Crystal	Space group	Method	Highest magnetic moment on any atom [Bohr magnetons]	μ_0M_s [T]	Magnitude of the spin polarization at the Fermi level [%]	Energetic preference for ferromagnetism over the lowest-lying alternative ordering [meV per magnetic atom]
Ir1 Ni2 O8 Pd1	Cmm2, no. 35	r2SCAN	0.97	0.25	49	7